tetragonal (P42/nmc) Hf0.5Zr0.5O2 with La on 6.25% of the cation sites and compensating vacancies on 1.56% of the O sites, clamped to the polar phase's (111) plane at +3% biaxial strain, in its own lowest orientation, one quasi-random Hf15Zr15La2O63 cell; r2SCAN+rVV10 (remark: the tetragonal cell is distorted, and is tetragonal only on average); mean La charge state from Bader partitioning, positive for electron loss: 2.15 e; mean Hf charge state from Bader partitioning, positive for electron loss: 2.72 e; mean Zr charge state from Bader partitioning, positive for electron loss: 2.69 e; mean O charge state from Bader partitioning, positive for electron loss: -1.36 e